Simulation summary

When an O atom (bonded to 3 Hf at 2.05 to 2.11 Å; 4.0 Å from the defect's centre; 3.9 Å into the amorphous HfO2 from the interface) at an O vacancy (charge +2; 5.8 Å into the amorphous HfO2 from the interface) in a stack of amorphous HfO₂ film on amorphous InGa₃Zn₂O₈ is calculated with HSE06 ΔSCF (remark: atoms' shifts narrowly missed their lab check; one small model of the interface; includes this model's interface dipole), the core-level O 1s binding-energy shift (relative to the mean line inside the amorphous InGa3Zn2O8 without the defect) is -0.67 eV. We ran HSE06 ΔSCF on r²SCAN geometries on an indium dopant on a zinc site in wurtzite ZnO in P6₃mc (charge +1, atom: O with 3 Zn at 2.00 to 2.02 Å and 1 In at 2.06 Å, 2.1 Å from the defect) (remark: such values missed their lab check) and found that its core-level O 1s binding-energy shift (relative to the perfect crystal) is 0.86 eV. When an O atom (of a hydroxyl; neighbours Ga at 1.93 Å (which has 5 O), In at 2.33 Å (4 O); H at 0.975 Å; 0.98 Å from the defect) at interstitial H (charge -1; as a hydroxyl; nearest metals Ga at 2.5 Å, Ga at 2.6 Å, Zn at 2.6 Å, In at 2.8 Å and Ga at 2.8 Å) in amorphous In-Ga-Zn oxide (In:Ga:Zn = 1:2:1) is calculated with r²SCAN ΔSCF (remark: a learned potential made the glass; it may ionize in a larger cell; metals trap two of the electrons, and in HSE06 such forms are almost never as stable as charge +1; without the cell's charged background, about 0.2 eV higher per unit of positive charge), the core-level O 1s binding-energy shift (relative to its element's mean in the defect-free film) is -0.06 eV. When an indium antisite on the zinc site in InGaZnO₄ in P2/m (Ga and Zn ordered in rows, charge +1, atom: O with 2 Ga at 1.94 to 1.95 Å, 1 Zn at 2.07 Å and 1 In at 2.25 Å, 2.2 Å from the defect) is calculated with r²SCAN ΔSCF (remark: such values missed their lab check), the core-level O 1s binding-energy shift (relative to the same site in the perfect crystal) is 0.81 eV, the core-level O 1s binding-energy shift (relative to the mean over O's sites in the perfect crystal) is 1.07 eV, the initial-state part of the O 1s shift (relative to the same site in the perfect crystal) is 0.92 eV and the final-state (screening) part of the O 1s shift (relative to the same site in the perfect crystal) is -0.11 eV. When an O atom (in C7H12HfNO; bonded to H and Hf, and to Hf of the surface) of the adsorbed product of the step O-Hf(C5H5)(NMe2)2* + H2O → O-Hf(C5H5)(NMe2)(OH)* + HNMe2 (earlier: HfCp(NMe2)3 binds at O-H and loses NMe2 as HNMe2) on hydroxylated monoclinic HfO2(-111), with 2.3 terminal OH and 2.3 bridging OH per nm² (coverage 0.76 per nm²) is calculated with r²SCAN ΔSCF on r²SCAN+rVV10 geometries (remark: not checked against measurements; the product may have lower forms), the core-level O 1s binding-energy shift (relative to O bonded to 2 H in gaseous H2O) is -2.59 eV, the initial-state part of the O 1s shift (relative to O bonded to 2 H in gaseous H2O) is 0.70 eV and the final-state (screening) part of the O 1s shift (relative to O bonded to 2 H in gaseous H2O) is -3.29 eV. We ran r²SCAN ΔSCF on HSE06 geometries on an O atom (bonded to 3 Hf at 2.02 to 2.09 Å; 2.9 Å from the defect's centre; 3.2 Å into the monoclinic HfO2 from the interface) at an O vacancy with added 2 H (charge -2; 1.2 Å into the monoclinic HfO2 from the interface) in a stack of monoclinic HfO2(001) on amorphous SiO2 (remark: atoms' shifts narrowly missed their lab check; one small model of the interface) and found that its core-level O 1s binding-energy shift (relative to the same atom without the defect) is -0.57 eV. When an O atom (bonded to 2 Si at 1.64 to 1.65 Å with an angle of 130°; 2.8 Å from the defect's centre; 0.8 Å into the amorphous SiO2 from the interface at the Si face (0001) of 4H-SiC) at a C dangling bond (backed by three C, a C on a Si site of the top layer) with added OH (charge 0; 0.2 Å into the amorphous SiO2 from the interface at the Si face (0001) of 4H-SiC) in a stack of atomistic model 4 of SiO₂ on the basal planes of 4H-SiC is calculated with HSE06 ΔSCF (remark: atoms' shifts narrowly missed their lab check; one small model of the interface), the core-level O 1s binding-energy shift (relative to the same atom without the defect) is 0.14 eV. When an O atom (neighbours Ga at 1.85 Å (which has 4 O), Zn at 1.99 Å (4 O), In at 2.12 Å (6 O), In at 2.33 Å (5 O)) in amorphous In-Ga-Zn oxide (In:Ga:Zn = 2:1:1) (defect-free, quenched sample 5) is calculated with HSE06 ΔSCF on r²SCAN geometries (remark: not checked against measurements; a learned potential made the glass), the core-level O 1s binding-energy shift (relative to its element's mean in the defect-free film) is 0.29 eV. We ran r²SCAN ΔSCF on HSE06 geometries on an O atom (bonded to 2 Si at 1.62 to 1.72 Å with an angle of 144°; 3.4 Å from the defect's centre; 1.2 Å into the amorphous SiO2 from the Si/SiO2 interface at the channel's lower face) at a Si dangling bond (backed by three Si) (charge -1; 0.2 Å into the Si from the Si/SiO2 interface at the channel's lower face) in a stack of HfO₂/nitrided SiO₂/Si(001) (remark: atoms' shifts narrowly missed their lab check; one small model of the interface) and found that its core-level O 1s binding-energy shift (relative to the same atom without the defect) is -0.49 eV. When an O atom (bonded to 5 Ti at 2.08 to 2.33 Å; 0.1 Å from the defect's centre; in the electrode's outer plane) at an N vacancy (in the electrode's outer plane) in a stack of metal-insulator-metal stack of monoclinic (010) ZrO₂ with (001) TiN electrodes and an additional oxygen dose of 5.5 × 10¹⁴ atoms/cm² is calculated with LAK ΔSCF on r²SCAN geometries (remark: atoms' shifts narrowly missed their lab check; one small model of the interface; includes a wider rearrangement of the stack; atoms move off their sites), the core-level O 1s binding-energy shift (relative to the same atom without the defect) is 0.54 eV. When an O atom (neighbours Ga at 1.88 Å (which has 4 O), In at 2.14 Å (5 O), In at 2.19 Å (6 O), In at 2.28 Å (5 O); 2.76 Å from the defect) at interstitial H (charge -1; as H on metal; nearest metals In at 1.8 Å, In at 2.1 Å, In at 2.9 Å, In at 2.9 Å and In at 3.2 Å) in amorphous In-Ga-Zn-O (In:Ga:Zn = 10:1:1) is calculated with LAK ΔSCF on r²SCAN geometries (remark: not checked against measurements; a learned potential made the glass; usually not the lowest form at this charge; without the cell's charged background, about 0.2 eV higher per unit of positive charge), the core-level O 1s binding-energy shift (relative to its element's mean in the defect-free film) is 0.78 eV. When an O atom (neighbours Zn at 1.93 Å (which has 3 O), Zn at 2.02 Å (4 O), In at 2.17 Å (4 O), In at 2.18 Å (5 O); 2.6 Å from the defect) at an O vacancy holding one H (charge +1; as H on metal; the missing O was bonded to 2 In and 1 Zn; nearest metals In at 2.0 Å, Zn at 2.1 Å, In at 2.1 Å, Ga at 3.5 Å and In at 3.5 Å) in amorphous In-Ga-Zn-O (In:Ga:Zn = 4:2:3) is calculated with LAK ΔSCF on r²SCAN geometries (remark: not checked against measurements; a learned potential made the glass; without the cell's charged background, about 0.2 eV higher per unit of positive charge), the core-level O 1s binding-energy shift (relative to its element's mean in the defect-free film) is 0.59 eV. When an O atom (of a hydroxyl; neighbours Zn at 2.03 Å (which has 4 O), In at 2.20 Å (6 O); H at 0.985 Å; 0.99 Å from the defect) at interstitial H (charge -1; as a hydroxyl; nearest metals Zn at 2.4 Å, In at 2.4 Å, In at 2.8 Å, Zn at 3.0 Å and In at 3.0 Å) in a-In-Zn-O (cation ratio In:Zn = 1:2) is calculated with r²SCAN ΔSCF (remark: a learned potential made the glass; it may ionize in a larger cell; metals trap two of the electrons, and in HSE06 such forms are almost never as stable as charge +1; without the cell's charged background, about 0.2 eV higher per unit of positive charge), the core-level O 1s binding-energy shift (relative to its element's mean in the defect-free film) is 0.57 eV. When an O atom (in CHCl2HfO2; bonded to C and Hf; one of 2 alike) of the adsorbed product of the step O-HfCl3* + HCOOH → O-HfCl2(O2CH)* + HCl (earlier: HfCl4 binds at O-H and loses Cl as HCl) on α-cristobalite SiO₂(101) surface with 4.9 single silanol groups per nm² (areal coverage of 0.61 per square nanometer) is calculated with HSE06 ΔSCF on r²SCAN+rVV10 geometries (remark: not checked against measurements; the product may have lower forms), the core-level O 1s binding-energy shift (relative to O bonded to C in gaseous HCOOH) is -0.33 eV. We ran PBEsol ΔSCF on HSE06 geometries on an O atom (bonded to 2 Si at 1.62 Å with an angle of 158°; 5.6 Å into the amorphous SiO2 from the interface) in a stack of 1.5% biaxially compressed SiO₂/Si(001) (remark: atoms' shifts narrowly missed their lab check; one small model of the interface) and found that its core-level O 1s binding-energy shift (relative to the mean line inside the amorphous SiO2) is 0.00 eV, its initial-state part of the O 1s shift (relative to the mean line inside the amorphous SiO2) is 0.10 eV and its final-state (screening) part of the O 1s shift (relative to the mean line inside the amorphous SiO2) is -0.10 eV. When an O atom (bonded to H and C, and to Ru of the surface; donating an H bond to O) of intact adsorbed acetylacetone (enol) on bare Ru(0001) (coverage 0.99 per nm²) is calculated with r²SCAN ΔSCF on r²SCAN+rVV10 geometries (remark: not checked against measurements), the core-level O 1s binding-energy shift (relative to O bonded to H and C in gaseous Hacac, after adding the adsorbate-free surface's work function) is -0.99 eV, the initial-state part of the O 1s shift (relative to O bonded to H and C in gaseous Hacac, after adding the adsorbate-free surface's work function) is 1.81 eV and the final-state (screening) part of the O 1s shift (relative to O bonded to H and C in gaseous Hacac, after adding the adsorbate-free surface's work function) is -2.80 eV. When an O atom (bonded to 3 Hf at 2.00 to 2.10 Å; 5.9 Å into the amorphous HfO2 from the interface) in a stack of HfO₂ film on the In-terminated InAs(001) substrate is calculated with PBEsol ΔSCF on HSE06 geometries (remark: atoms' shifts narrowly missed their lab check; one small model of the interface), the core-level O 1s binding-energy shift (relative to the mean line inside the amorphous HfO2) is 0.17 eV, the initial-state part of the O 1s shift (relative to the mean line inside the amorphous HfO2) is 0.14 eV and the final-state (screening) part of the O 1s shift (relative to the mean line inside the amorphous HfO2) is 0.03 eV. We ran HSE06 ΔSCF on r²SCAN geometries on an O atom (neighbours Ga at 1.91 Å (which has 5 O), Ga at 1.98 Å (6 O), In at 2.13 Å (5 O); 2.95 Å from the defect) at an O vacancy holding one H (charge -1; as H on metal; the missing O was bonded to 3 Ga; nearest metals Ga at 1.8 Å, Ga at 2.2 Å, Ga at 2.4 Å, Ga at 2.8 Å and Zn at 3.2 Å) in amorphous In-Ga-Zn-O (In:Ga:Zn = 1:4:1) (remark: not checked against measurements; a learned potential made the glass; it may ionize in a larger cell; metals trap two of the electrons, and in HSE06 such forms are almost never as stable as charge +1; without the cell's charged background, about 0.2 eV higher per unit of positive charge) and found that its core-level O 1s binding-energy shift (relative to its element's mean in the defect-free film) is -0.42 eV. When an O atom (neighbours In at 2.08 Å (which has 5 O), In at 2.18 Å (6 O), In at 2.20 Å (5 O)) in amorphous form of In₂O₃ (quenched structure 1, no defects) is calculated with HSE06 ΔSCF on r²SCAN geometries (remark: not checked against measurements; a learned potential made the glass), the core-level O 1s binding-energy shift (relative to its element's mean in the defect-free film) is -0.05 eV. We ran LAK ΔSCF on r²SCAN geometries on an O atom (of a hydroxyl; neighbours In at 2.11 Å (which has 5 O), In at 2.15 Å (5 O); H at 0.990 Å; 0.99 Å from the defect) at interstitial H (charge +1; as a hydroxyl; nearest metals In at 2.6 Å, In at 2.6 Å, In at 2.7 Å, In at 3.2 Å and In at 3.5 Å) in amorphous In-Ga-Zn-O (In:Ga:Zn = 4:1:1) (remark: a learned potential made the glass; the structure isn't a minimum in HSE06; without the cell's charged background, about 0.2 eV higher per unit of positive charge) and found that its core-level O 1s binding-energy shift (relative to its element's mean in the defect-free film) is 1.21 eV. When an O atom (bonded to 1 Si at 1.67 Å, 1 Hf at 2.14 Å and 1 Zr at 2.19 Å; 2.1 Å from the defect's centre; 0.5 Å into the orthorhombic Hf0.5Zr0.5O2 from the interface) at an O vacancy (charge +2; 0.3 Å into the orthorhombic Hf0.5Zr0.5O2 from the interface) in a stack of orthorhombic Hf₀.₅Zr₀.₅O₂(100) slab supported on non-crystalline SiO₂ is calculated with r²SCAN ΔSCF on HSE06 geometries (remark: atoms' shifts narrowly missed their lab check; one small model of the interface; the alloy is an ordered stand-in; includes a wider rearrangement of the stack; atoms move off their sites; the defect has rebonded away from its first site), the core-level O 1s binding-energy shift (relative to the same atom without the defect) is 1.79 eV. We ran RPBE ΔSCF on r²SCAN+rVV10 geometries on an O atom (in C8H10O2Ru; bonded to C, and to 3 Ta of the surface; one of 2 alike) of the adsorbed product of the step Ru(dmbd)(CO)3 → Ru(dmbd)(CO)2* + CO* (dmbd = 2,3-dimethylbutadiene) on bare Ta(110) surface (areal coverage of 0.81 per square nanometer) (remark: not checked against measurements; the product may have lower forms) and found that its core-level O 1s binding-energy shift (relative to O bonded to C in gaseous Ru(dmbd)(CO)3, after adding the adsorbate-free surface's work function) is -2.17 eV. When an O atom (of a hydroxyl; neighbours Zn at 2.08 Å (which has 4 O), In at 2.24 Å (6 O), In at 2.24 Å (5 O); H at 0.971 Å; 0.97 Å from the defect) at interstitial H (charge -1; as a hydroxyl; nearest metals Zn at 2.4 Å, Zn at 2.4 Å, In at 2.6 Å, In at 2.7 Å and In at 2.9 Å) in amorphous In-Ga-Zn-O (In:Ga:Zn = 3:1:2) is calculated with HSE06 ΔSCF on r²SCAN geometries (remark: a learned potential made the glass; the structure isn't a minimum in HSE06; it may ionize in a larger cell; metals trap two of the electrons, and in HSE06 such forms are almost never as stable as charge +1; includes a lasting rearrangement of the glass; without the cell's charged background, about 0.2 eV higher per unit of positive charge), the core-level O 1s binding-energy shift (relative to its element's mean in the defect-free film) is 1.42 eV. When an O atom (neighbours Ga at 1.82 Å (which has 4 O), In at 2.19 Å (6 O), In at 2.21 Å (6 O); 2.72 Å from the defect) at an O vacancy holding one H (charge +1; as H on metal; the missing O was bonded to 2 In and 1 Zn; nearest metals In at 2.1 Å, In at 2.1 Å, Zn at 2.2 Å, In at 3.2 Å and Zn at 3.2 Å) in amorphous In-Ga-Zn-O (In:Ga:Zn = 5:1:3) is calculated with r²SCAN ΔSCF (remark: not checked against measurements; a learned potential made the glass; without the cell's charged background, about 0.2 eV higher per unit of positive charge), the core-level O 1s binding-energy shift (relative to its element's mean in the defect-free film) is 0.21 eV.